Computed values

Compound; Case; Method; Remark; Al 2p3/2 core ionization energy (relative to the vacuum level of the surface with no adsorbate, calibrated using one experimental peak) [eV]
clean (0001) face of Al2O3 in the alpha phase; "surface Al atom (bonded to 3 O, and to C and Co of the adsorbate; 0.5 Å above the adsorbate-free surface's top heavy atom) beside intact adsorbed dicobalt hexacarbonyl tert-butylacetylene, coverage = 0.73/nm2"; r²SCAN ΔSCF on r²SCAN+rVV10 geometries; "its lab check passed, but had no case like this; its calibration, in a metal, may not carry over; a bond of the surface opens"; 79.25